- porous organosilicate glass (SiCOH) with a CH3:Si ratio of 2:3 (Si27C18O45H54 model), reaction Si-CH3 + H2S → Si-SH + CH4 of one molecule with one Si-CH3 bond, at one 1.84 Å bond picked as typical, with the attacked Si bonded to O at 1.62, O at 1.62, O at 1.64 and C at 1.84 Å, and the leaving C to H at 1.09, H at 1.09, H at 1.10 and Si at 1.84 Å at angles of 111°, 111° and 111° to the bond, in the product: r²SCAN+rVV10 (remark: the glass is a bond-switching model) Si–S distance (attacked atom to the molecule's S) 2.12 Å